Computed values

| crystal | space group | functional | result |
|---|---|---|---|
| SrSc(PO4)2 | C2/m | DFT-r2SCAN | Sr 4d PDOS at EF (states/eV/Sr atom) 0.024; Sc 3d PDOS at EF (states/eV/Sc atom) 0.026; P 3p PDOS at EF (states/eV/P atom) 0.004; O 2p PDOS at EF (states/eV/O atom) 0.42 |
| cubic LiPd₂Sn | Fm3̄m, no. 225 | DFT-r2SCAN | Pd 4d PDOS at EF (states/eV/Pd atom) 0.29; Sn 5s PDOS at EF (states/eV/Sn atom) 0.073; Sn 5p PDOS at EF (states/eV/Sn atom) 0.59 |
| tetragonal RuSe | P4/nmm, no. 129 | r2SCAN+rVV10 | Ru 4d PDOS at EF (states/eV/Ru atom) 0.61; Se 4p PDOS at EF (states/eV/Se atom) 0.13 |
| cubic Au₇Ga | Fm3̄m, no. 225 | DFT-r2SCAN | Au 5d PDOS at EF (states/eV/Au atom) 0.11; Ga 4s PDOS at EF (states/eV/Ga atom) 0.15; Ga 4p PDOS at EF (states/eV/Ga atom) 0.49 |